Calculated properties

## ReRb2Br6 (111) (Fm-3m), 12.1-Å-thick slab
LDA results
remark: not the ground state; doubtful: it includes the strain energy of another functional's geometry
surface energy: 0.11 J/m²

## RhRu5 (100) (C2/m), 12.3-Å-thick slab
HSE06 results
remark: doubtful: it includes the strain energy of another functional's geometry
surface energy: 3.46 J/m²

## Cu5Ni (11-20) (P-3m1), 7.5-Å-thick slab
MEAM (force field) results
surface energy: 1.48 J/m²

## Au2Pt7 (0001) (P-31m), 13.7-Å-thick slab
r²SCAN results
surface energy: 1.57 J/m²

## Ga2Ni4La2Ca (110) (C2/m), 7.6-Å-thick slab
LDA results
remark: doubtful: it includes the strain energy of another functional's geometry
surface energy: 1.43 J/m²

## Au2Nb3 (110) (I4/mmm), 4.8-Å-thick slab
HSE06 results
remark: doubtful: it includes the strain energy of another functional's geometry
surface energy: 1.74 J/m²

## Pd2AgCuIn (R3m), (11-20) surface, 7.2 Å film
r²SCAN results
surface energy: 0.96 J/m²

## Au5Ag4Al (P4/mmm), (110) surface, 6.2 Å film
r2SCAN+rVV10 results
remark: doubtful: it includes the strain energy of another functional's geometry
surface energy: 1.31 J/m²